{"compound": "Ga1 N1", "system": "As(N)-Mn(Ga) complex, charge -1, spin 5/2, about C3v symmetry, nucleus: Ga with 4 N at 1.96 to 1.98 Å, 5.66 Å from the atom with the most spin", "method": "r2SCAN on HSE06 geometries", "remark": "the isotropic part lacks core polarization; in a test radical the isotropic part was over 25% off the all-electron value", "isotropic ⁶⁹Ga hyperfine coupling a [MHz]": -1.76, "axial ⁶⁹Ga hyperfine coupling b (A∥ = a + 2b) [MHz]": 0.23}